MgHf3N (021) surface (space group Cmcm) by DFT-r2SCAN → specific surface energy 1.85 J/m^2